Calculated properties

We ran ωB97M-V//r2SCAN+rVV10 on the ligand transfer F* + CF3COOH → CF3COO* + HF, which hands CF3COO to a top Si atom (originally bonded to 3 O and 1 F) on α-cristobalite SiO2(101) with 4.9 × 10¹⁴ F atoms per cm² (1.63 nm^2 surface supercell) (remark: not checked against measurements) and found that its initial-state adsorption energy E_ads (negative values indicate binding) is -0.51 eV, its net reaction energy including product desorption, relative to the separated reactants is 0.51 eV, its reaction energy before product desorption, relative to the separated reactants is 0.64 eV and its desorption energy of the gaseous reaction product is -0.13 eV.
When the etch step (*Ge)2(*GeCl)GeCl + HF(g) → (*Ge)2GeClF + *GeHCl (HF breaking the Ge-Ge dimer bond) on Ge(100)(2×1) with two Cl atoms per dimer (one on each Ge) (supercell cross-section 1.28 nm²) is calculated with HSE06-D3(BJ)//r2SCAN+rVV10 (remark: not checked against measurements), the binding energy of the reactant to the surface (negative if bound) is -0.24 eV.
We ran HSE06-D3(BJ)//r2SCAN+rVV10 on the reaction Al-N-H* + SiH2Cl2 → Al-N-SiH2Cl* + HCl (next cycle's ligand exchange; following N-H* + AlMe3 → N-AlMe2* + CH4 and then N-AlMe2* + NH3 → N-AlMe(NH2)* + CH4 and then N-AlMe(NH2)* + NH3 → N-Al(NH2)2* + CH4; the grafted Al is bonded to one N and two NH2 of the surface) on β-phase Si3N4(0001) at coverages of 6.0 NH2 nm⁻² and 6.0 NH nm⁻² (slab area 1.50 nm² per cell) (remark: not checked against measurements) and found that its initial-state adsorption energy ΔE_ads (negative if energetically favourable) is -1.48 eV, its energy of the separated products relative to the separated reactants is -0.19 eV, its ΔE (separated reactants → adsorbed products, before desorption) is -1.04 eV and its ΔE for desorption of the volatile product is 0.85 eV.
We ran rev-vdW-DF2//r2SCAN+rVV10 on the ligand transfer O* + MoF6 → O-MoF5* + F*, which hands F to a top Al atom (originally bonded to 3 O) on amorphous Al2O3 with an unpassivated surface (1.11 nm^2 surface supercell) (remark: not checked against measurements; a ligand has nearly transferred in the adsorbed state; one patch of a glass that a learned potential made) and found that its initial-state adsorption energy E_ads (negative values indicate binding) is -2.16 eV.
When the etch step CH3F(g) → CH3 (on 1 Si) + F (on 1 Si) (CH3F breaking its C-F bond) on bare Si(111), with adatoms and rest atoms (2×2) (1.54 nm² cell) is calculated with HSE06-D3(BJ)//r2SCAN+rVV10 (remark: not checked against measurements), the initial-state adsorption energy E_ads (negative values indicate binding) is -0.26 eV and the reaction energy with the separated reactants as the zero of energy is -3.91 eV.